Calculated properties

formula	space group	system	method	phonon frequency below which 50% of the heat is carried [cm-1]	phonon frequency below which 90% of the heat is carried [cm-1]
ScAlCO	P6$_{3}$mc	T/K = 600	r2SCAN	136	313
CaPtO3	Pnma	at 300 K	r2SCAN	69	212